First-principles data

Formula; Symmetry; Method; Result; experiment
InI; Cmcm; r²SCAN+rVV10; "ρ 5.58 g/cm³; E_hull (compound itself excluded from the hull) -50 meV/atom; E_coh 2.57 eV atom⁻¹"; density = 5.32 g/cm³, cohesive energy = 2.35 eV per atom
rhombohedral Pd12Au6Sn; R-3; r²SCAN; "ρ 14.15 g/cm³; E_hull (compound itself excluded from the hull) 3 meV/atom; E_coh 4.03 eV atom⁻¹; Fermi-level density of states 0.57 per eV per atom"; -
orthorhombic Ti5Si4; Pnma; r²SCAN; "ρ 4.30 g/cm³; E_hull (compound itself excluded from the hull) -17 meV/atom; E_coh 5.49 eV atom⁻¹; Fermi-level density of states 0.52 per eV per atom"; Ti5Si4 (tetragonal, P41212): density = 4.25 g/cm³
triclinic Li7NbO6; P1; r²SCAN+rVV10; "ρ 3.18 g/cm³; E_hull (compound itself excluded from the hull) 20 meV/atom; E_coh 4.87 eV atom⁻¹"; -
CuIn5S8; F-43m; r²SCAN+rVV10; "ρ 4.87 g/cm³; E_hull (compound itself excluded from the hull) -15 meV/atom; E_coh 3.75 eV atom⁻¹"; Cu0.5In2.5S4 (alloy, spinel, Fd-3m): density = 4.85 g/cm³ (X-ray density)
Y3BiTe2; Immm; r²SCAN+rVV10; "ρ 6.82 g/cm³; E_hull (compound itself excluded from the hull) 14 meV/atom; E_coh 4.86 eV atom⁻¹; Fermi-level density of states 0.47 per eV per atom"; -
BaSn2; P-3m1; rev-vdW-DF2; "ρ 5.87 g/cm³; E_hull (compound itself excluded from the hull) -13 meV/atom; Fermi-level density of states 0.05 per eV per atom"; -
NaTa3O8; P21/c; r²SCAN; "ρ 7.94 g/cm³; E_hull (compound itself excluded from the hull) 0 meV/atom; E_coh 6.99 eV atom⁻¹"; -
tetragonal CaMn4Si2; P4_2/mnm; r²SCAN; "ρ 4.48 g/cm³; E_hull (compound itself excluded from the hull) 45 meV/atom; E_coh 3.82 eV atom⁻¹; Fermi-level density of states 0.42 per eV per atom"; -
orthorhombic Cd2SeS; Pna2_1; r²SCAN; "ρ 5.16 g/cm³; E_hull (compound itself excluded from the hull) 2 meV/atom; E_coh 2.69 eV atom⁻¹"; -
Cd2AlSbSe2; P3m1; r²SCAN+rVV10; "ρ 5.15 g/cm³; E_hull (compound itself excluded from the hull) 7 meV/atom; E_coh 3.01 eV atom⁻¹"; -
Zr2MnFe3; P63/mmc; r²SCAN; "ρ 7.34 g/cm³; E_hull (compound itself excluded from the hull) 23 meV/atom; E_coh 4.94 eV atom⁻¹; Fermi-level density of states 0.38 per eV per atom"; -